Formula	Space group	System	Theory	Electron work function [eV]
MnNi2Ge3	Pnma	(031) face	r2SCAN meta-GGA	4.66